amorphous Ga-Zn oxide (Ga:Zn = 2:1), Zn atom (bonded to 4 O; 3.93 Å from the defect) at an O vacancy (charge 0; the missing O was bonded to 2 Ga and 1 Zn; nearest metals Ga at 1.4 Å, Ga at 1.7 Å, Zn at 2.3 Å, Ga at 3.1 Å and Ga at 3.1 Å) by HSE06 on r²SCAN geometries (remark: such values missed their lab check; a learned potential made the glass) => quadrupole coupling C_Q of ⁶⁷Zn 21.2 MHz